First-principles data

| crystal | case | functional | remark | result |
|---|---|---|---|---|
| β-Si3N4(0001) with 6.0 NH2/nm² and 6.0 NH/nm² | band of the scissor of NH2 bonded to Hf and Si (the lower in wavenumber of 2 such; 2 modes per cell) at the reacting site after the step N-H* + Hf(OMe)4 → N-Hf(OMe)3* + MeOH, slab model with a cell area of 1.5 nm² | PBEsol | not checked against measurements; the product may have lower forms; rough, from few k-points | absolute IR intensity A per cell (E ∥ surface, both directions summed) 15 km/mol |
| dimerized Si(100) slab (2×1 reconstruction, one terminal Cl per dimer atom) | band of the Si-Cl stretch of Cl bonded to Si (mixed with the motion of the slab's own bonds; the lower in wavenumber of 2 such; 7 modes per cell), slab model with a cell area of 1.2 nm² | rev-vdW-DF2 | not checked against measurements | absolute IR intensity A per cell (E-field perpendicular to the surface) 0.0 km/mol |
| adsorbate-free Ge(001)-(2x1) | band of the Si-H stretch of SiH3 bonded to Si (the lower in wavenumber of 2 such; one mode per cell) at the reacting site after the step Si2H6(g) → Si2H5* + H* (at neighbouring atoms of two dimers in one row (bare Ge and bare Ge)), slab model with a cell area of 2.6 nm² | r2SCAN+rVV10 | not checked against measurements; this method's intensities are noisy on Si and Ge, and weak ones by twofold or more; the product may have lower forms | absolute IR intensity A per cell (E-field perpendicular to the surface) 15 km/mol |
| hydroxylated α-Al2O3(0001), with 15.3 bridging OH per nm² | band of the twist of SiH2 bonded to Cl and O (mixed with the bend of OH bonded to two Al; one mode per cell) at the reacting site after the step O-H* + SiH2Cl2 → O-SiH2Cl* + HCl, 1.4 nm² cell | PBEsol | not checked against measurements; the product may have lower forms; rough, from few k-points | absolute IR intensity A per cell (E ∥ surface, both directions summed) 100 km/mol |
| OH-terminated amorphous InGaZnO4 (6.9 OH nm⁻²) | band of the O-H stretch of OH bonded to two Zn (the lower in wavenumber of 2 such; one mode per cell), slab model with a cell area of 1.2 nm² | rev-vdW-DF2 | not checked against measurements; one small patch, and a learned potential made the glass | absolute IR intensity A per cell (E-field perpendicular to the surface) 19 km/mol |
| bare Ru(0001) | band of the C-H stretch of CH3 bonded to N (the lower in wavenumber of 2 such; 2 modes per cell) at the reacting site before the step NMe2* + H* → HNMe2 (earlier: HNMe2 dissociates at a bond to H), 1.0 nm² cell | r2SCAN+rVV10 | not checked against measurements | absolute IR intensity A per cell (E-field perpendicular to the surface) 18 km/mol |
| hydroxylated (111) facet of bixbyite-structured In2O3 with 3.4 bridged OH groups/nm² | band of the O-H stretch of OH bonded to three In (one mode per cell) at the reacting site after the step O-H* + MoO2Cl2 → O-MoO2Cl* + HCl, slab model with a cell area of 1.8 nm² | PBEsol | not checked against measurements; noisy force constants; the product may have lower forms; rough, from few k-points | absolute IR intensity A per cell (E ∥ surface, both directions summed) 13 km/mol |
| α-cristobalite SiO2(101) with 4.9 single silanols per nm² | band of the Hf-O stretch of OH bonded to Hf (mixed with the motion of the slab's own bonds; the highest in wavenumber of 3 such; one mode per cell) at the reacting site before the step Hf-O-H* + SiCl4 → Hf-O-SiCl3* + HCl (earlier: HfCl4 binds at O-H and loses Cl as HCl, then H2O replaces the grafted group's Cl with OH, releasing HCl (three times)), 1.6 nm² cell | PBEsol | not checked against measurements; less sure, as it couples to atoms that were held | absolute IR intensity A per cell (E-field perpendicular to the surface) 63 km/mol |
| AlN(10-10) with 1 ML NH2 atop surface Al and 1 ML H atop surface N (one per site) | band of the bend of NH bonded to three Al (2 modes per cell) at the reacting site after the step N-H* + Hf(NEtMe)4 → N-Hf(NEtMe)3* + HNEtMe, slab model with a cell area of 0.9 nm² | PBEsol | not checked against measurements; the product may have lower forms; rough, from few k-points | absolute IR intensity A per cell (E ∥ surface, both directions summed) 460 km/mol |
| hydroxylated (0001)-oriented wurtzite ZnO surface with 5.6 × 10¹⁴ bridging OH/cm² | band of the rock of CH3 bonded to Si (the highest in wavenumber of 3 such; 3 modes per cell) at the reacting site after the step O-H* + SiMe3(NMe2) → O-SiMe3* + HNMe2, slab model with a cell area of 1.1 nm² | PBEsol | not checked against measurements; the slab has an unscreened polarization field; the product may have lower forms | absolute IR intensity A per cell (E-field perpendicular to the surface) 5.0 km/mol |
| HfO2(001) (monoclinic, hydroxylated, 7.6 bridging OH/nm²) | band of the rock of CH3 bonded to Si (mixed with the antisymmetric Si-C stretch of CH3 bonded to Si; the 2nd highest in wavenumber of 3 such; 2 modes per cell) at the reacting site after the step O-H* + SiMe3(NMe2) → O-SiMe3* + HNMe2, slab model with a cell area of 1.1 nm² | PBEsol | not checked against measurements; the product may have lower forms; rough, from few k-points | absolute IR intensity A per cell (E ∥ surface, both directions summed) 90 km/mol |
| clean Si0.5Ge0.5(001)-2×1 | band of the Si-H stretch of SiH bonded to two Ge and Si (one mode per cell) at the reacting site after the step SiH4(g) → SiH3* + H* (at the two atoms of one dimer (bare Si and bare Si)), slab model with a cell area of 2.5 nm² | PBEsol | not checked against measurements; the product may have lower forms | absolute IR intensity A per cell (E-field perpendicular to the surface) 8.6 km/mol |